First-principles data

LAK + Landauer transport predicts that Ru substituted on the Al site at the Al$_3$Sc (L1₂) Σ11 (113)[1$\bar{1}$0] symmetric tilt boundary (boundary loaded with 1.81 solute atoms per nm²) (remark: the same calculation in r2SCAN missed its lab check on pure metals' clean boundaries; the solute hardly binds there; the solute's site lies off the boundary plane; the functionals differ widely on the added resistance; may not be converged) has a segregation-induced change in GB specific resistance of 0 fΩ m², an areal resistance of 1.77 fΩ m², a mean probability of electron backscattering at the interface of 50.3 % and a Landauer conductance per unit cross-sectional area of 0.2840 ×10¹⁵ S/m². LAK + Landauer transport predicts that Ni at a symmetric tilt GB (Σ11, GB plane (332), rotation axis [1$\bar{1}$0]) in Mo (bcc) (Mo-site substitution, solute areal density 1.07 nm⁻²) (remark: the same calculation in r2SCAN missed its lab check on pure metals' clean boundaries; may not be converged) has a segregation-induced change in GB specific resistance of -0.076 fΩ m², an areal resistance of 0.881 fΩ m², a mean probability of electron backscattering at the interface of 50.5 % and a Landauer conductance per unit cross-sectional area of 0.5732 ×10¹⁵ S/m². PBEsol + Landauer transport gives Ta substituting for Si at the (112)[1-10] symmetric tilt grain boundary in C11b MoSi2 (1.22 solute atoms per nm²) (remark: the same calculation in r2SCAN missed its lab check on pure metals' clean boundaries; the functionals differ widely on the added resistance; may not be converged; sensitive to the cell, as the crystal has few channels) a segregation-induced change in GB specific resistance of -2.2 fΩ m², an areal resistance of 11.5 fΩ m², a mean probability of electron backscattering at the interface of 62.4 % and a Landauer conductance per unit cross-sectional area of 0.05433 ×10¹⁵ S/m². LDA + Landauer transport gives Mn substituting for Si at the Σ9 (221)[1-10] symmetric tilt grain boundary in fluorite CoSi2 (0.79 solute atoms per nm²) (remark: the same calculation in r2SCAN missed its lab check on pure metals' clean boundaries; what a magnetic solute adds depends strongly on the functional; the functionals differ on the solute's moment; may not be converged; its magnetic state is unsure) a segregation-induced change in GB specific resistance of 0.77 fΩ m², an areal resistance of 2.65 fΩ m², a mean probability of electron backscattering at the interface of 68.5 % and a Landauer conductance per unit cross-sectional area of 0.2589 ×10¹⁵ S/m². LAK + Landauer transport gives Al substituting for Cu at the Σ5 (310)[001] symmetric tilt grain boundary in θ-CuAl2 (boundary loaded with 1.1 solute atoms per nm²) (remark: the same calculation in r2SCAN missed its lab check on pure metals' clean boundaries; may include another fault beside the boundary; the solute hardly binds there; the solute's site lies off the boundary plane; may not be converged) a segregation-induced change in GB specific resistance of 0.043 fΩ m², an areal resistance of 0.567 fΩ m², a mean probability of electron backscattering at the interface of 34.0 % and a Landauer conductance per unit cross-sectional area of 0.6003 ×10¹⁵ S/m². r2SCAN + Landauer transport gives Mg at the Σ9 (221)[1$\bar{1}$0] symmetric tilt boundary in face-centred cubic Rh (Rh-site substitution, solute areal density 2.31 nm⁻²) (remark: this method missed its lab check on pure metals' clean boundaries; may not be converged) a segregation-induced change in GB specific resistance of 0.112 fΩ m², an areal resistance of 0.516 fΩ m², a mean probability of electron backscattering at the interface of 53.8 % and a Landauer conductance per unit cross-sectional area of 1.043 ×10¹⁵ S/m². PBEsol with spin–orbit coupling + Landauer transport predicts that the bcc W Σ3 (112)[1$\bar{1}$0] coherent twin boundary with Mo at the boundary (W-site substitution, solute areal density 8.13 nm⁻²) (remark: the same calculation in r2SCAN missed its lab check on pure metals' clean boundaries; the functionals differ widely on the added resistance; may not be converged) has a segregation-induced change in GB specific resistance of -0.030 fΩ m², an areal resistance of 1.16 fΩ m², a mean probability of electron backscattering at the interface of 47.5 % and a Landauer conductance per unit cross-sectional area of 0.4103 ×10¹⁵ S/m². PBEsol + Landauer transport gives nitrogen at the (001) twist boundary (Σ5) of fcc iridium (solute in interstitial positions, 2.71 per nm² of boundary area) (remark: the same calculation in r2SCAN missed its lab check on pure metals' clean boundaries; may not be converged) a segregation-induced change in GB specific resistance of -0.041 fΩ m², an areal resistance of 0.560 fΩ m², a mean probability of electron backscattering at the interface of 53.3 % and a Landauer conductance per unit cross-sectional area of 0.9517 ×10¹⁵ S/m². PBEsol + Landauer transport predicts that Mg substituted for Si at the (131) twin boundary in TiSi$_2$ (C54 structure) (solute loading 2.74 atoms nm⁻², a the shortest axis, c the longest) (remark: the same calculation in r2SCAN missed its lab check on pure metals' clean boundaries; may not be converged) has a segregation-induced change in GB specific resistance of -0.13 fΩ m², an areal resistance of 1.79 fΩ m², a mean probability of electron backscattering at the interface of 52.7 % and a Landauer conductance per unit cross-sectional area of 0.2945 ×10¹⁵ S/m². r2SCAN + Landauer transport gives Si at the Σ9 (114)[1$\bar{1}$0] symmetric tilt boundary in face-centred cubic Cu (Cu-site substitution, solute areal density 0.92 nm⁻²) (remark: this method missed its lab check on pure metals' clean boundaries; a lower structure may exist; may not be converged) a segregation-induced change in GB specific resistance of 0.041 fΩ m², an areal resistance of 0.159 fΩ m², a mean probability of electron backscattering at the interface of 15.2 % and a Landauer conductance per unit cross-sectional area of 0.9594 ×10¹⁵ S/m². r2SCAN + Landauer transport predicts that Mn-for-Ni substitution at the (011) twin boundary of MnP-structure NiSi (boundary loaded with 3.01 solute atoms per nm²) (remark: this method missed its lab check on pure metals' clean boundaries; the functionals differ widely on the added resistance; what a magnetic solute adds depends strongly on the functional; the functionals differ on the solute's moment; may not be converged) has a segregation-induced change in GB specific resistance of 0.33 fΩ m², an areal resistance of 2.17 fΩ m², a mean probability of electron backscattering at the interface of 55.0 % and a Landauer conductance per unit cross-sectional area of 0.2539 ×10¹⁵ S/m². PBEsol + Landauer transport predicts that silicon at the (001) twist boundary (Σ5) of fcc aluminum (Al-site substitution, solute areal density 1.25 nm⁻²) (remark: the same calculation in r2SCAN missed its lab check on pure metals' clean boundaries; the solute changed the boundary's structure; may not be converged) has a segregation-induced change in GB specific resistance of 0.009 fΩ m², an areal resistance of 0.231 fΩ m², a mean probability of electron backscattering at the interface of 26.3 % and a Landauer conductance per unit cross-sectional area of 1.136 ×10¹⁵ S/m².